Calculated properties

crystal	symmetry	case	theory	remark	result
monoclinic HfO2	-	nearest-neighbor Cu_i–Lu_Hf pair, spin-1/2 center with charge -1 and roughly C1 symmetry	r2SCAN on HSE06 geometries	this charge is never the stable one	spin population summed over all Cu atoms 0.27 electrons; spin population summed over all Hf atoms 0.37 electrons; spin population summed over all Lu atoms 0.00 electrons; spin population summed over all O atoms 0.36 electrons
[Hf(C6H5O)(OH)3(H2O)2](aq)	-	octahedral, singlet, ligand bound by 1 phenolic O; ligand, in any protonation state: phenolate	ωB97M-V/SMD//B3LYP-D4 with 12 explicit outer waters	-	total IAO charge on the outer water molecules -0.04 e
etch reaction of Ge(OH)3-GeH3 with NH4⁺/HF2⁻ (germanium cluster model, Ge-Ge bond breaking, aqueous)	-	1 M pre-complexed etchant, +3 explicit H2O, associative route	PBE0-D3(BJ)/SMD//B3LYP-D4	this method missed its lab check; the change with temperature is unreliable; ωB97M-V's barriers for Ge and SiGe are far above those from measured etch rates	per-bond log10 TST rate (rate in s⁻¹) for 1 M preassociated etchant at T = 80 °C -10.1
Al3Sc	Pm-3m	randomly placed Ni atoms on Al sites, 12.0 per 100 lattice sites, or 16% of the Al sites	r2SCAN on PBEsol geometries	-	DOS at EF 0.43 states/(eV atom)
amorphous In-Ga-Zn oxide (In:Ga:Zn = 1:1:2)	-	O atom (bonded to 1 In, 1 Ga and 2 Zn; 3.86 Å from the defect) at interstitial H (charge -1; as a hydroxyl; nearest metals Ga at 2.3 Å, Ga at 2.4 Å, In at 2.8 Å, In at 2.8 Å and Zn at 2.9 Å)	HSE06 on r2SCAN geometries	such values missed their lab check; a learned potential made the glass; it may ionize in a larger cell; metals trap two of the electrons, and in HSE06 such forms are almost never as stable as charge +1; includes a lasting rearrangement of the glass	C_Q(¹⁷O) 3.08 MHz
SiO2/Si(001) (model 3)	-	Si dangling bond (backed by three Si, a centre of the Pb family) near the interface, 0.9 Å into the Si from interface 1, total charge 0, reaction: Si-H + HCl → Si-Cl + H2	r2SCAN+rVV10	one path at one site in one model; not checked against measurements	ΔE‡ (forward) 0.87 eV; energy of the transition state relative to the final state 1.68 eV; energy change of the reaction (products minus reactants) -0.81 eV
AlAs	F-43m	under (111)[-1-12] shear, all other stress components relaxed	r2SCAN meta-GGA	not checked against measurements; in r2SCAN an instability sets in before the peak	engineering shear strain γm corresponding to the stress maximum 31.5 %
bismuth-doped Si3Ge (P-4m2) containing 1.9×10²⁰ cm⁻³ of substitutional Bi_Ge (1.56% of that sublattice)	-	chemically ordered alloy, periodic neutral impurities, r2SCAN lattice of the undoped host, spin-orbit coupling neglected	r2SCAN meta-GGA	not checked against measurements	rigid-band Fermi level above the CBM of the pristine host at the same electron density 0.226 eV; electronic density of states at EF from the undoped band structure, rigidly filled with the same number of conduction electrons 2.1e+21 per eV per cm³
cluster of 2 Re atoms on the bare AlN(10-10) surface	-	unreacted on the surface	rev-vdW-DF2	the same calculation in r2SCAN+rVV10 missed its lab check	energy of the heaped or upright form relative to the flat-lying form 1.35 eV
a-InGaZnO (In:Ga:Zn = 1:4:1)	-	O atom (bonded to 3 Ga; 3.82 Å from the defect) at an O vacancy (charge 0; the missing O was bonded to 1 In and 2 Ga; nearest metals Ga at 1.3 Å, In at 1.9 Å, Ga at 2.0 Å, Zn at 3.3 Å and Ga at 3.4 Å)	HSE06 on r2SCAN geometries	such values missed their lab check; a learned potential made the glass	C_Q(¹⁷O) 4.97 MHz
HfN	Fm-3m	Bi_Hf, chemical potentials bounded by the elemental phases or spontaneous vacancy formation, competing compounds not considered	RPBE on r2SCAN geometries	not checked against measurements	heat of solution of bulk bismuth at the Hf-rich limit 6.92 eV; heat of solution of bulk bismuth at the N-rich limit 6.15 eV
amorphous In-Ga-Zn oxide (In:Ga:Zn = 3:2:1)	-	O atom (neighbours Ga at 1.92 Å (which has 5 O), In at 2.06 Å (5 O), In at 2.12 Å (5 O); 2.67 Å from the defect) at interstitial H (charge -1; as H on metal; nearest metals Zn at 1.7 Å, In at 1.8 Å, In at 2.6 Å, In at 3.3 Å and Ga at 3.7 Å)	r2SCAN meta-GGA	such values missed their lab check; a learned potential made the glass; usually not the lowest form at this charge	C_Q(¹⁷O) 4.28 MHz; quadrupole asymmetry parameter η 0.57